First-principles data

| Crystal | System | Functional | Remark | Effective coordination number of Mg | Largest displacement of Mg from its ideal site [Å] | Mean bond length of Nb [Å] | Shortest bond of Nb [Å] | Effective coordination number of Nb | Largest displacement of Nb from its ideal site [Å] |
|---|---|---|---|---|---|---|---|---|---|
| rock-salt MgO with 1 Nb for Mg and 3 Li for Mg in 16 formula units | lowest arrangement found, stress-free, space group Fmm2 | r²SCAN+rVV10 | not checked against measurements | 5.8 | 0.13 | 1.988 | 1.951 | 6 | 0.05 |